Simulation summary

Formula	Space group	System	Functional	Remark	Result
AlSc	Pm3̄m, No. 221	free-standing 1.43 nm thick (110) film, 6 atomic layers	PBEsol on rescaled r²SCAN geometries	not checked against measurements	excess energy over the bulk crystal (0 K) 0.236 eV/atom; excess energy per nominal surface area (0 K) 1.44 J/m²
Al₃Pd₂	P3̄m1, No. 164	free-standing 1.2 nm diameter [2-1-10] nanowire, 30 atoms per repeat, as Al18Pd12	RPBE on rescaled r²SCAN geometries	not checked against measurements	excess energy over the bulk crystal (0 K) 0.513 eV/atom; excess energy per nominal surface area (0 K) 1.51 J/m²
titanium disilicide (TiSi₂)	Fddd, No. 70	free-standing 3.1 nm thick (111) film, with a the shortest axis and c the longest, 50 atomic layers, both faces Si-terminated and cut 0.28 Å above the next Si layer	r2SCAN	not checked against measurements; partly reconstructed from the ideal cut	excess energy over the bulk crystal (0 K, surplus atoms referred to diamond Si) 0.112 eV/atom; excess energy per nominal surface area (0 K, surplus atoms referred to diamond Si) 1.99 J/m²
NiSi	Pnma	free-standing 2.04 nm diameter [010] nanowire, 92 atoms per repeat, as Ni46Si46	r2SCAN	not checked against measurements	excess energy over the bulk crystal (0 K) 0.324 eV/atom; excess energy per nominal surface area (0 K) 2.23 J/m²
cobalt (Co)	P6₃/mmc, No. 194	free-standing 1.84 nm thick (11-20) film, 15 atomic layers	RPBE on rescaled PBEsol geometries	not checked against measurements	excess energy over the bulk crystal (0 K) 0.160 eV/atom; excess energy per nominal surface area (0 K) 2.18 J/m²
Ru₂Si	Pnma, No. 62	free-standing 0.2 nm thick (010) film, 1 atomic layer	PBEsol on rescaled r²SCAN geometries	not checked against measurements	excess energy over the bulk crystal (0 K) 2.209 eV/atom; excess energy per nominal surface area (0 K) 2.75 J/m²
Os2Al3	I4/mmm	free-standing 3.09 nm thick (101) film, 51 atomic layers, both faces Al-terminated and cut 0.59 Å above the next Al layer	r2SCAN	not checked against measurements; magnetic here, unlike the bulk, perhaps spuriously	excess energy over the bulk crystal (0 K, surplus atoms referred to Al metal) 0.101 eV/atom; excess energy per nominal surface area (0 K, surplus atoms referred to Al metal) 1.83 J/m²
Cu2Al3	P-3m1	free-standing 1.14 nm thick (10-10) film, 10 atomic layers, both faces Al-terminated	RPBE on rescaled r²SCAN geometries	not checked against measurements	excess energy over the bulk crystal (0 K, surplus atoms referred to Al metal) 0.188 eV/atom; excess energy per nominal surface area (0 K, surplus atoms referred to Al metal) 1.13 J/m²